a free-standing (001) film of 8 cation layers cut from polar orthorhombic (Pca21) Hf0.5Zr0.5O2 (polar axis c, Hf and Zr in alternate planes, in-plane lattice relaxed, with areas as cut, bare, faces named by its polarization as cut) was studied in r2SCAN+rVV10 (remark: this method missed its lab check; the film left that phase as it relaxed, and what it became depends on the search), where its change from the bulk in the spacing between cation layers 7 and 8 (counted from the polarization's positive face) equals -3.9 %.

Within r2SCAN+rVV10, a free-standing (101) film of 8 cation layers cut from polar orthorhombic (Pca21) HfO2 (polar axis c, with 3 × (O replaced by 2 F) on each face per 36 Å² cell) (remark: not checked against measurements; it may have no barrier to the lower form; only metastable) is found to have a change from the bulk in the spacing between cation layers 7 and 8 (counted from the polarization's positive face) of 1.4 %.

Within r2SCAN+rVV10, free-standing wz-ZnO(0001) (bulk space group P6_3mc, thickness of 10 cation layers) (bare) (remark: this method missed its lab check; the relaxation didn't fully converge) is found to have a change from the bulk in the spacing between cation layers 7 and 8 (counted from the polarization's positive face) of -1.2 %, a change from the bulk in the spacing between cation layers 8 and 9 (counted from the polarization's positive face) of -1.0 % and a change from the bulk in the spacing between cation layers 9 and 10 (counted from the polarization's positive face) of -0.5 %.

free-standing wz-AlN(0001) (bulk space group P6_3mc, thickness of 10 cation layers) (2×2 cell, with 3 × (OH⁻ added on the positive face and H⁺ added on the negative face) per 33 Å² cell) was studied in r2SCAN+rVV10 (remark: not checked against measurements), where its change from the bulk in the spacing between cation layers 7 and 8 (counted from the polarization's positive face) equals 0.4 %, its change from the bulk in the spacing between cation layers 8 and 9 (counted from the polarization's positive face) equals 0.4 % and its change from the bulk in the spacing between cation layers 9 and 10 (counted from the polarization's positive face) equals 0.6 %.

Within r2SCAN+rVV10, a free-standing (101) film of 8 cation layers cut from polar orthorhombic (Pca21) ZrO2 (polar axis c, with 1 × (F⁻ added on the positive face and O replaced by F on the negative face) per 37 Å² cell) (remark: not checked against measurements) is found to have a change from the bulk in the spacing between cation layers 7 and 8 (counted from the polarization's positive face) of -9.5 %.